[r2SCAN, with independent particles] CsCl-type PdIn: k_film(193 nm) = 2.10, film n at 193 nm = 1.75, thickness for OD 3 at 193 nm = 51 nm
[r2SCAN, with independent particles] Mn5B6 (space group Cmmm, #65): k_film(193 nm) = 1.85, film n at 193 nm = 1.98, thickness for OD 3 at 193 nm = 57 nm
[r2SCAN with the gap of HSE06, with independent particles] Cu2GaAlSe2S2 (space group C2, #5): k_film(193 nm) = 1.38, film n at 193 nm = 2.74
[r2SCAN with the gap of HSE06, with independent particles] Ca2PbO4 (space group Pbam): k_film(193 nm) = 0.42, film n at 193 nm = 2.21
[r2SCAN, with independent particles] Tm2In3 (space group P4/m, #83): k_film(193 nm) = 2.16, film n at 193 nm = 0.90
[r2SCAN, with independent particles] Ca3Ga2Sn2 (space group Immm, #71): k_film(193 nm) = 2.08, film n at 193 nm = 1.03
[r2SCAN, with independent particles] Mg2Rh3Al (space group P-3m1): k_film(193 nm) = 1.43, film n at 193 nm = 1.36
[r2SCAN with the gap of HSE06, with independent particles] Ca2CuO3 (space group Immm): k_film(193 nm) = 0.58, film n at 193 nm = 2.31, thickness for OD 3 at 193 nm = 180 nm
[r2SCAN, with independent particles] MnPt7 (space group Fm-3m, #225): k_film(193 nm) = 1.38, film n at 193 nm = 1.41
[r2SCAN+rVV10, with independent particles] Ac2TeSe (space group R-3m, #166): k_film(193 nm) = 2.07, film n at 193 nm = 2.21
[r2SCAN with the gap of HSE06, with independent particles] terbium tantalate (TbTaO4) (space group C2/c, #15): k_film(193 nm) = 0.33, film n at 193 nm = 2.87
[r2SCAN, with independent particles] NaCl-type mercury selenide: k_film(193 nm) = 1.34, film n at 193 nm = 1.21
[r2SCAN, with independent particles] WMo (space group Cmmm, #65): k_film(193 nm) = 3.42, film n at 193 nm = 1.20, thickness for OD 3 at 193 nm = 31 nm
[r2SCAN, with independent particles] Ti5Al2C2N (space group R-3m, #166): k_film(193 nm) = 2.45, film n at 193 nm = 1.73, thickness for OD 3 at 193 nm = 44 nm
[r2SCAN with the gap of HSE06, with independent particles] Dy2NiRuO6 (space group P2_1/c, #14): k_film(193 nm) = 0.82, film n at 193 nm = 2.21, thickness for OD 3 at 193 nm = 127 nm
[r2SCAN, with independent particles] La3Co2Sn7 (space group Cmmm): k_film(193 nm) = 2.32, film n at 193 nm = 1.15
[r2SCAN, with independent particles] Ti3SiN2 (space group P6_3/mmc, #194): k_film(193 nm) = 2.20, film n at 193 nm = 2.25, thickness for OD 3 at 193 nm = 47 nm
[r2SCAN, with independent particles] Zr3O (space group R-3c): k_film(193 nm) = 2.03, film n at 193 nm = 1.24, thickness for OD 3 at 193 nm = 55 nm
[r2SCAN+U with the gap of HSE06, with independent particles] Li2Ni3F8 (space group C2/m, #12): k_film(193 nm) = 0.02, film n at 193 nm = 1.64
[r2SCAN, with independent particles] CuHg2Se3 (space group Imm2, #44): k_film(193 nm) = 1.45, film n at 193 nm = 2.03
[r2SCAN with the gap of HSE06, with independent particles] LiGaO2 (space group Pna21): k_film(193 nm) = 0.27, film n at 193 nm = 1.97
[r2SCAN with the gap of HSE06, with independent particles] LiCaMgSiN3 (space group C2/m): k_film(193 nm) = 0.82, film n at 193 nm = 2.76
[r2SCAN with the gap of HSE06, with independent particles] K6ZnSe4 (space group P6_3mc, #186): k_film(193 nm) = 1.39, film n at 193 nm = 2.01
[r2SCAN, with independent particles] Tm5URu6 (space group Immm, #71): k_film(193 nm) = 2.19, film n at 193 nm = 1.58, thickness for OD 3 at 193 nm = 49 nm